[GW (G0W0@PBEsol)] HfSiC2 in P63mc: theoretical band gap = 1.46 eV
[MS1] InAl5As3P3 in P3m1: theoretical band gap = 0.99 eV
[DFT-HSE06] Ba2Sb3AsP2 in P1: theoretical band gap = 0.51 eV
[GW (G0W0@HSE06)] Y6ScGaN8 in P2/m: theoretical band gap = 1.28 eV
[DFT-r2SCAN] K2BaIrO5 in Immm, at 6 GPa: theoretical band gap = 0.00 eV
[HSE06+D3(BJ)] C6H15N3O7 in P21: theoretical band gap = 5.48 eV
[DFT-r2SCAN] ordered Nb0.5Ta1.5C in C2/m, +3% biaxial strain in the (001) plane: theoretical band gap = 0.00 eV
[N12] Fe3Co in Immm: theoretical band gap = 0.00 eV
[HSEsol] InBN2 in P3m1, on the lattice of GaBN2: theoretical band gap = 2.76 eV
[DFT-HSE06] InAlPSb in P21/m, +2% biaxial strain in the (001) plane: theoretical band gap = 0.00 eV
[r2SCAN+D4] Al in Fm-3m, +1.12% shear strain between [001] and [110]: theoretical band gap = 0.00 eV; vs expt.: unstrained Al (Fm-3m): band gap 0 eV (a metal, no gap)
[DFT-HSE06] Cd6STe5 in C2/m: theoretical band gap = 0.00 eV
[DFT-HSE06] Y4Hf3Zr3O18 in Cm, at 2.5 GPa: theoretical band gap = 4.50 eV
[evGW0@r2SCAN] ordered Ga0.5Al0.5Sb in P3m1: theoretical band gap = 1.11 eV
[DFT-HSE06] Fe3Pd2Pt4Ni3 in P2/m: theoretical band gap = 0.00 eV
[DFT (LDA)] ordered PbS0.75Se0.25 in Pmm2: theoretical band gap = 0.81 eV
[GW (G0W0@PBEsol)] TiGeO4 in Cm: theoretical band gap = 4.78 eV
[DFT-HSE06] LaSc3Co4Ge2Si2 in I4mm, -2% biaxial strain in the (001) plane (remark: doubtful: the gap is so narrow that the bands may be crossed or inverted): theoretical band gap = 0.13 eV
[r2SCAN-L] C54 titanium digermanide, +3% uniaxial strain along [100], other dimensions held: theoretical band gap = 0.00 eV; vs expt.: unstrained TiGe2 (Fddd): band gap 0 eV (metallic, no gap)
[DFT-HSE06] HfPt2Se5Te in P3m1: theoretical band gap = 0.00 eV
[DFT-r2SCAN] CaPt4In2Sn in R-3m, on the lattice of CaAu4In2Sn: theoretical band gap = 0.00 eV
[B1WC] ZnIn2CdF6 in P4/mmm, at 3 GPa: theoretical band gap = 3.78 eV
[MN12-SX] Mo3Cr2 in P4/mmm: theoretical band gap = 0.00 eV
[DFT-HSE06] CoGe2 in P42/mnm, +3% biaxial strain in the (001) plane, other dimensions held: theoretical band gap = 0.00 eV; vs expt.: unstrained CoGe2 (phase not stated): band gap 0 eV (metallic, no gap)
[HSE06@PBE] Cd2HgZnTe4 in Pm: theoretical band gap = 1.06 eV
[DFT-r2SCAN] MnBiNO in P4/nmm, at 12 GPa: theoretical band gap = 0.00 eV
[HISS] CAsF5N2OSe2 in P21/c: theoretical band gap = 3.52 eV
[HSE06+D3(BJ)] C4H7BrINS2 in Cc, at 6 GPa: theoretical band gap = 3.41 eV
[DFT-r2SCAN] Ru6BSi2 in P-62m: theoretical band gap = 0.00 eV
[DFT-HSE06] Rb2PbSn2Se4 in C2/m: theoretical band gap = 1.13 eV
[HISS] NbNiSi3 in Cmmm, +1.6% uniaxial strain along [001]: theoretical band gap = 0.00 eV
[DFT-HSE06] Ni3B2 in Immm, +2% uniaxial strain along [001]: theoretical band gap = 0.00 eV